Crystal & Symmetry & Case & Theory & Remark & Result \\
\hline
Nb2W2C3N & Fmm2 & - & DFT (PBE) & - & density of states within about 0.2 eV of the Fermi energy 0.375 states/eV per atom \\
ZrTi$_{2}$PdSi$_{4}$ & Pm & uniaxial strain ∥ [010]: +3%, transverse dimensions constant & DFT (PBEsol) & doubtful: the average over energy may be far from the value at the Fermi level itself, and can even change the other way & density of states within about 0.2 eV of the Fermi energy 0.583 states/eV per atom \\
WC-type WN & - & (0001) in-plane biaxial strain of +2%, no out-of-plane cell relaxation & WC & - & density of states within about 0.2 eV of the Fermi energy 0.499 states/eV per atom; Fermi-surface average of v$_{F}$ 7.158 10⁵ m/s; energy relative to the unstrained structure 21.00 meV per atom; direction-averaged in-plane stress σ$_{ip}$ (positive for tension) 15.37 GPa \\
NbMoN$_{2}$ & P$\bar{6}$m2 & - & optB88-vdW & - & density of states within about 0.2 eV of the Fermi energy 0.406 states/eV per atom \\
FeB-type HfSi & - & +1.5% equibiaxial strain in (001) & DFT (PBE) & - & density of states within about 0.2 eV of the Fermi energy 0.224 states/eV per atom \\
CuAl & Pm$\bar{3}$m & - & DFT-LDA & - & density of states within about 0.2 eV of the Fermi energy 0.303 states/eV per atom; Fermi-surface average of v$_{F}$ 9.158 10⁵ m/s \\
FeCoPd & Imm2 & - & DFT (PBEsol) & - & density of states within about 0.2 eV of the Fermi energy 1.092 states/eV per atom; Fermi-surface average of v$_{F}$ 2.504 10⁵ m/s; spin polarization around the Fermi energy -74.47 %; maximum site-projected spin moment 2.754 Bohr magnetons; Drude ħω_p (rms average over x, y and z) 5.730 eV; directionally averaged resistivity–mean free path product 7.997 10⁻¹⁶ Ω m² \\
PtCo3Ge2Si2 & Pm & +2% uniaxial strain along [001], other dimensions held & WC & - & density of states within about 0.2 eV of the Fermi energy 0.387 states/eV per atom \\
ThRh2 & Fd-3m & - & DFT-LDA & - & density of states within about 0.2 eV of the Fermi energy 0.915 states/eV per atom \\
LuOs$_{3}$B$_{2}$ & P6/mmm & - & DFT (PBEsol) & - & density of states within about 0.2 eV of the Fermi energy 0.493 states/eV per atom \\
VMoS$_{4}$ & - & 2D form, fixed NbMoS$_{4}$ cell & DFT (PBEsol) & - & density of states within about 0.2 eV of the Fermi energy 0.484 states/eV per atom \\
Ru$_{3}$PtPdNi & Pmm2 & +1% equibiaxial strain in (001) & DFT-LDA & - & density of states within about 0.2 eV of the Fermi energy 1.534 states/eV per atom \\